HSE06 run on SrAlSnH in P63mc finished: calculated minimum direct band gap = 1.21 eV
HSE06 run on ruthenium tetraphosphide in C2/c finished: calculated minimum direct band gap = 2.01 eV; vs expt.: RuP4 (r, CdP4 type, P21/c): band gap 0.38 eV (powder, 300 to 500 K, thermal gap, twice the resistivity activation energy, resistivity vs temperature)